(101) Ta<sub>5</sub>Ni surface (C2/m), no spin; DFT (r2SCAN); surface energy 2.51 J/m²
Ta2Ni5 (Ibam), (112) surface, no spin; DFT (r2SCAN); surface energy 2.51 J/m²
(100) AgCdSb surface (F-43m); r²SCAN+rVV10; surface energy 0.59 J/m²
Ti3Mo3B4 (Amm2), (102) surface; DFT (r2SCAN); surface energy 3.23 J/m²
ScCo3Zn9 (C2/m), (001) surface; DFT (r2SCAN); surface energy 1.41 J/m²
Ac2InTe (P4/mmm), (110) surface; DFT (r2SCAN); surface energy 0.52 J/m²
(10-11) Mn<sub>3</sub>CoSi<sub>4</sub> surface (R3); DFT (r2SCAN); surface energy 1.81 J/m²
Zn3Mn2Ta4O16 (P1), (111) surface; DFT (r2SCAN); surface energy 1.00 J/m²
(011) CaMgAl surface (Imma); DFT (r2SCAN); surface energy 0.81 J/m²
(111) Y<sub>3</sub>ReC<sub>3</sub> surface (Cmcm); r²SCAN+rVV10; surface energy 1.94 J/m²
(112) NbSe<sub>2</sub>Cl<sub>2</sub> surface (P-1); r²SCAN+rVV10; surface energy 0.23 J/m²
(012) MnFe surface (Pmma); DFT (r2SCAN) (remark: perhaps lowered by a distortion); surface energy 1.75 J/m²